Calculated properties

formula, space group, case, functional, remark, highest Γ-point phonon frequency [1/cm]
tetragonal LaAu₂Si₂, I4/mmm, -, r2SCAN, without LO-TO splitting, 416
Ca2ZnO3, Immm, -, LDA, without LO-TO splitting, 722
delta′-niobium(III) nitride, P6₃/mmc, +1.6% uniaxial deformation along [0001], LDA, without LO-TO splitting, 661
cubic Sr₂TiGeO₆, Fm3̄m, -, rigid-ion Morse (force field), without LO-TO splitting, 879